First-principles data

r2SCAN+rVV10 run on MnAuSe₂ (space group Ibam) finished: ρλ figure of merit along the worst transport axis = 490 ×10⁻¹⁶ Ω m²
r2SCAN run on K2PtCl4F2 (space group I4/mmm) finished: me* = 0.94 m_e